Simulation summary

## Al3InAsSb3 [Cm, No. 8]
GW (G0W0@HSE06) results
calculated minimum direct energy gap: 1.291 eV

## Li2KF3 [I4/mmm, No. 139]
DFT-HSE06 results
calculated minimum direct energy gap: 9.401 eV

## AgGaS2 [Cc]
DFT-HSE06 results
calculated minimum direct energy gap: 2.275 eV
lab value: AgGaS2 (I-42d): band gap 2.56 eV

## SiSeS [P2/m]
HSE06+D3(BJ) results
calculated minimum direct energy gap: 1.559 eV

## ZrCs2Cl4Br2 [C2/m, No. 12]
DFT-HSE06 results
calculated minimum direct energy gap: 4.551 eV

## ZnCd3SeTe3 [R3m, No. 160], -2.25% equibiaxial strain in (10-10), other strain components zero
optB88-vdW results
calculated minimum direct energy gap: 0.333 eV

## Zn2Mg4S4TeSe [Cm, No. 8], shear strain of +4.5% between the [001] and [010] directions
DFT-r2SCAN results
calculated minimum direct energy gap: 3.067 eV

## B3As2Sb [I-4m2], -2% biaxial strain in the (001) plane
WC results
calculated minimum direct energy gap: 0.959 eV